First-principles data

crystal; symmetry; system; functional; remark; volume [Å³ per atom]
SrPdPt2O6; Cmmm; +4.5% biaxial strain in the (100) plane; DFT-HSE06; -; 12.8
cobalt monosilicide (CoSi); Pnma, orthorhombic; biaxially strained by +1.2% in the (001) plane; GFN1-xTB (tight binding); doubtful: it relaxed to a cell whose proportions differ from the given one's by over 8%; 12.7
Al3NPAs; Imm2, orthorhombic; pressurized to 2.5 GPa; DFT-r2SCAN; -; 16.7
CdMg3S3Se; Pmm2; -; SevenNet-l3i5+D3(BJ) (machine-learned potential); -; 23.8
Cu4ZrIn; F-43m, cubic; -; r²SCAN+rVV10; -; 14.4
AgCuZn2; P63/mmc; -; DFT-PBEsol; -; 14.6
NiSnP; F-43m; -; DFT-r2SCAN; -; 17.2
PdV; P4/nmm, tetragonal; -; DFT-HSE06; -; 14.0
NiAg2W; P4/mmm, tetragonal; -; DFT-PBEsol; -; 15.0
NiSbTe; P3m1, trigonal; -; optB88-vdW; -; 23.7
Al4NiAg3; P4/mmm, tetragonal; -; DFT-HSE06; -; 15.4
ordered BaCa2PSb0.5As0.5; I4mm, tetragonal; -; SevenNet-l3i5 (machine-learned potential); -; 38.4